Computed values

## La1 O6 Sc2 Y1 (R32), under 8 GPa
rSCAN results
calculated band gap: 4.5 eV

## Ce1 O6 Th2 (Immm), uniaxial [001] strain of +1.6%, laterally clamped
r2SCANh results
calculated band gap: 3.0 eV